r2SCAN ΔSCF on r2SCAN+rVV10 geometries run on monoclinic HfO2 (-111) surface after fluorination (18.3 × 10¹⁴ F atoms/cm²), O atom (bonded to H and C; donating an H bond to F, donating an H bond to O) of intact adsorbed hexafluoroacetylacetone (enol), at a coverage of 0.76/nm² (remark: its lab check passed, but had no case like this; the surface is metastable, as it has a lower form; a bond of the surface opens) finished: O 1s XPS binding energy referred to the vacuum level of the surface before adsorption and calibrated to a single measured peak = 540.58 eV, binding energy offset of the oxygen 1s photoemission peak from the substrate's own peak = 2.75 eV, initial-state O 1s chemical shift referenced to the substrate signal = 1.43 eV, final-state term of ΔEB(O 1s) relative to the substrate peak = 1.32 eV
r2SCAN ΔSCF on r2SCAN+rVV10 geometries run on bare anatase TiO2(101), surface O atom (bonded to 2 Ti, and to Si of the adsorbate; level with the adsorbate-free surface's top heavy atom) beside reacted SiMe3Cl (split into C3H9Si (on O) and Cl (on Ti)), coverage 0.86 per nm² (remark: its lab check passed, but had no case like this; other products may be lower) finished: O 1s XPS binding energy referred to the vacuum level of the surface before adsorption and calibrated to a single measured peak = 536.72 eV, binding energy offset of the oxygen 1s photoemission peak from the substrate's own peak = 1.13 eV, initial-state O 1s chemical shift referenced to the substrate signal = 0.39 eV, final-state term of ΔEB(O 1s) relative to the substrate peak = 0.74 eV
r2SCAN ΔSCF on r2SCAN+rVV10 geometries run on Ru(0001)-(2×2) with 0.25 ML of O in hcp sites, surface O atom (bonded to Ru, and to C of the adsorbate; 1.0 Å above the adsorbate-free surface's top heavy atom) beside reacted hexafluorobutadiene (split into F (on Ru) and C4F5 (on O and Ru)), at a coverage of 0.99/nm² (remark: its lab check passed, but had no case like this; other products may be lower) finished: O 1s binding energy (referenced to the Fermi level, calibrated to one measured line) = 531.84 eV
HSE06 ΔSCF on r2SCAN+rVV10 geometries run on OH-terminated amorphous Al2O3 (7.2 OH nm⁻²), surface O atom (bonded to H and 2 Al, and to Hf of the adsorbate; donating an H bond to O; 1.5 Å below the adsorbate-free surface's top heavy atom) beside intact adsorbed Hf(OMe)4, at a coverage of 0.90/nm² (remark: its lab check passed, but had no case like this; one small patch, and a learned potential made the glass; the surface is metastable, as it has a lower form; partly dissociated, with a bond stretched by over 18%; a bond of the surface opens) finished: O 1s XPS binding energy referred to the vacuum level of the surface before adsorption and calibrated to a single measured peak = 537.44 eV, binding energy offset of the oxygen 1s photoemission peak from the substrate's own peak = 1.45 eV
LAK ΔSCF on r2SCAN geometries run on monoclinic HfO2(010) between TiN(001) electrodes with 7.5 more O per nm², O atom (bonded to 4 Ti at 2.00 to 2.31 Å; 0.3 Å from the defect's centre; 0.3 Å into the electrode from the electrode's outer plane) at an N vacancy (in the electrode's outer plane) in a stack (remark: atoms' shifts narrowly missed their lab check; one small model of the interface; includes a wider rearrangement of the stack; atoms move off their sites) finished: O 1s binding energy relative to the Fermi level, calibrated to one measured line = 530.22 eV
PBEsol ΔSCF on r2SCAN+rVV10 geometries run on α-cristobalite SiO2(101) with OSiMe3 and OH coverages of 2.4 and 2.4 nm⁻², O atom (in OH; bonded to H, and to C of the surface; accepting an H bond from O, donating an H bond to O) of reacted H2O2 (split into CH4O (with CH3 from the slab, with no bond to the surface) and OH (on Si)), at a coverage of 0.61/nm² (remark: its lab check passed, but had no case like this; one of several forms of this termination; other products may be lower) finished: O 1s XPS binding energy referred to the vacuum level of the surface before adsorption and calibrated to a single measured peak = 537.62 eV, binding energy offset of the oxygen 1s photoemission peak from the substrate's own peak = 0.39 eV
RPBE ΔSCF on r2SCAN+rVV10 geometries run on clean CoSi2(111) with the surface stacking sequence Si/Co/Si, O atom (bonded to H and Si, and to Si of the surface) of intact adsorbed SiMe3(OH), at a coverage of 0.91/nm² (remark: its lab check passed, but had no case like this) finished: O 1s binding energy (referenced to the Fermi level, calibrated to one measured line) = 533.20 eV
HSE06 ΔSCF on r2SCAN+rVV10 geometries run on OH-terminated amorphous InGaZnO4 (6.9 OH nm⁻²), surface O atom (bonded to H and Ga, and to Zr of the adsorbate; 0.7 Å below the adsorbate-free surface's top heavy atom) beside intact adsorbed ZrCl4, at a coverage of 0.86/nm² (remark: its lab check passed, but had no case like this; one small patch, and a learned potential made the glass; the surface is metastable, as it has a lower form; a bond of the surface opens) finished: O 1s XPS binding energy referred to the vacuum level of the surface before adsorption and calibrated to a single measured peak = 536.80 eV, binding energy offset of the oxygen 1s photoemission peak from the substrate's own peak = 2.26 eV
PBEsol ΔSCF on r2SCAN+rVV10 geometries run on adsorbate-free hexagonal La2O3(0001), surface O atom (bonded to H and 3 La; donating an H bond to O; 0.4 Å above the adsorbate-free surface's top heavy atom) beside reacted MeOH (split into CH3O (on La) and H (on La and O)), at a coverage of 0.83/nm² (remark: its lab check passed, but had no case like this; other products may be lower; a little less sure, as it converged slowly) finished: O 1s XPS binding energy referred to the vacuum level of the surface before adsorption and calibrated to a single measured peak = 535.36 eV
r2SCAN ΔSCF run on monoclinic HfO2(010) between Mo(110) electrodes, O atom (bonded to 2 Mo at 2.15 to 2.27 Å and 2 Hf at 2.17 to 2.21 Å; 1.6 Å into the monoclinic HfO2(010) from the electrode's outer plane) in a stack (remark: atoms' shifts narrowly missed their lab check; one small model of the interface; the oxide's binding energies are probably too high) finished: O 1s binding energy relative to the Fermi level, calibrated to one measured line = 530.83 eV
r2SCAN ΔSCF on r2SCAN+rVV10 geometries run on bare AlN(10-10) surface, O atom (bonded to H and O, and to Al of the surface) of intact adsorbed H2O2, at a coverage of 1.08/nm² (remark: its lab check passed, but had no case like this; at best metastable, as a reacted form is lower; less sure, as electrons probably drifted into a level that the hole pulls down) finished: O 1s XPS binding energy referred to the vacuum level of the surface before adsorption and calibrated to a single measured peak = 539.83 eV
RPBE ΔSCF on r2SCAN+rVV10 geometries run on half-monolayer (2×1) phase of O in triply coordinated sites on Mo(110), O atom (bonded to H and O, and to Mo of the surface; donating an H bond to O) of intact adsorbed H2O2, at a coverage of 0.89/nm² (remark: at best metastable, as a reacted form is lower) finished: O 1s binding energy (referenced to the Fermi level, calibrated to one measured line) = 533.01 eV
RPBE ΔSCF on r2SCAN+rVV10 geometries run on Ir(111), with a quarter layer of O in fcc hollows (2×2), surface O atom (bonded to Ir, and to C and Al of the adsorbate; 0.9 Å above the adsorbate-free surface's top heavy atom) beside reacted AlEt3 (split into C4H10Al (on Ir and O) and C2H5 (on O)), coverage 0.98 per nm² (remark: its lab check passed, but had no case like this; other products may be lower) finished: O 1s binding energy (referenced to the Fermi level, calibrated to one measured line) = 531.08 eV
PBEsol ΔSCF on r2SCAN+rVV10 geometries run on Cl–Si(100)(2×1) with one Si–Cl bond per dimer atom, O atom (in C2H4O; bonded to C, and to Si of the surface) of reacted MeCHO (inserted into a surface Si-Si bond), at a coverage of 0.85/nm² (remark: other products may be lower) finished: O 1s XPS binding energy referred to the vacuum level of the surface before adsorption and calibrated to a single measured peak = 537.22 eV
PBEsol ΔSCF on r2SCAN+rVV10 geometries run on OH-terminated MgO(111) with a bridging OH density of 13.1 nm⁻², surface O atom (bonded to H and 3 Mg, and to Al of the adsorbate; 0.2 Å above the adsorbate-free surface's top heavy atom; one of 3 alike) beside intact adsorbed AlCl3, at a coverage of 1.09/nm² (remark: its lab check passed, but had no case like this) finished: O 1s XPS binding energy referred to the vacuum level of the surface before adsorption and calibrated to a single measured peak = 534.61 eV, binding energy offset of the oxygen 1s photoemission peak from the substrate's own peak = 2.25 eV
r2SCAN ΔSCF on r2SCAN+rVV10 geometries run on bare NiSi(010), in the setting Pnma, whose b is the shortest axis, O atom (in CO; bonded to C) of reacted Cr(CO)6 (split into C5CrO5 (on Ni and Si) and CO (on Ni)), coverage 0.89 per nm² (remark: its lab check passed, but had no case like this; the thin slab distorts; the surface is metastable, as it has a lower form; other products may be lower) finished: O 1s binding energy (referenced to the Fermi level, calibrated to one measured line) = 532.67 eV
PBEsol ΔSCF on r2SCAN+rVV10 geometries run on C-type (bixbyite) Y2O3(111) without adsorbates, O atom (in C2H3O2; bonded to C, and to 2 Y of the surface) of reacted acetic acid (split into C2H3O2 (on Y) and H (on O)), at a coverage of 0.52/nm² (remark: its lab check passed, but had no case like this; other products may be lower) finished: O 1s XPS binding energy referred to the vacuum level of the surface before adsorption and calibrated to a single measured peak = 536.82 eV, binding energy offset of the oxygen 1s photoemission peak from the substrate's own peak = 2.77 eV
LAK ΔSCF on r2SCAN geometries run on TaN(001)/monoclinic HfO2(001)/TaN(001), O atom (bonded to 2 Hf at 1.93 to 2.15 Å and 1 Ta at 2.11 Å; 2.0 Å into the monoclinic HfO2(001) from the electrode's outer plane) in a stack (remark: atoms' shifts narrowly missed their lab check; one small model of the interface; the stack has a lower, rebuilt form; the oxide's binding energies are probably too high) finished: O 1s binding energy relative to the Fermi level, calibrated to one measured line = 531.39 eV
HSE06 ΔSCF on r2SCAN+rVV10 geometries run on (-111)-oriented monoclinic ZrO2 after surface hydroxylation (4.5 × 10¹⁴ OH/cm² in bridging sites), O atom (in C9H17N2O3Zr; bonded to 2 O) of the adsorbed product of the step O-Zr(C5H5)(NMe2)2* + O3 → O-Zr(NMe2)2(C5H5O3)* (earlier: ZrCp(NMe2)3 binds at O-H and loses NMe2 as HNMe2), at a coverage of 0.75/nm² (remark: its lab check passed, but had no case like this; the product may have lower forms; less sure, as electrons probably drifted into a level that the hole pulls down) finished: O 1s XPS binding energy referred to the vacuum level of the surface before adsorption and calibrated to a single measured peak = 539.38 eV, binding energy offset of the oxygen 1s photoemission peak from the substrate's own peak = 4.74 eV
PBEsol ΔSCF on r2SCAN+rVV10 geometries run on bare RuAl(110) surface, O atom (bonded to C, and to Al and Ru of the surface) of intact adsorbed acetic acid, at a coverage of 1.00/nm² (remark: its lab check passed, but had no case like this) finished: O 1s binding energy (referenced to the Fermi level, calibrated to one measured line) = 531.65 eV
HSE06 ΔSCF on r2SCAN+rVV10 geometries run on β-Si3N4 (0001) surface without adsorbates, O atom (in C2H5O; bonded to C, and to Si of the surface) of reacted EtOH (split into C2H5O (on Si) and H (on N)), at a coverage of 0.67/nm² (remark: its lab check passed, but had no case like this; the surface is metastable, as it has a lower form; other products may be lower) finished: O 1s XPS binding energy referred to the vacuum level of the surface before adsorption and calibrated to a single measured peak = 537.04 eV
r2SCAN ΔSCF on r2SCAN+rVV10 geometries run on distorted cubic TaN(100) without adsorbates, O atom (bonded to C, and to Ta of the surface; O-C 1.20 Å, O-surface Ta 2.27 Å; one of 2 alike) of intact adsorbed Mo(CO)6, at a coverage of 0.65/nm² (remark: its lab check passed, but had no case like this; the thin slab distorts; the surface is metastable, as it has a lower form; the slab is probably too thin, so it may be 0.4 eV off) finished: O 1s binding energy (referenced to the Fermi level, calibrated to one measured line) = 532.84 eV